Crystal	Space group	Method	Lowest optical phonon at the zone centre (negative if imaginary) [cm⁻¹]	Resistivity from phonons at 300 K (in the basal plane) [μΩ cm]	Resistivity from phonons at 300 K (along c) [μΩ cm]	Electron-phonon coupling constant λ	Electrons' mean free path at 300 K [nm]
trigonal PdCoHf2Ge2	P3m1	PBEsol	103.8	53.02	231.3	0.409	3.853